Calculations on wolframite-type NiMoO<sub>4</sub> (uniaxially strained by +2.4% along [100]) with PBEsol (remark: not the ground state) yield a magnetization M of 0.33 Bohr magnetons per atom.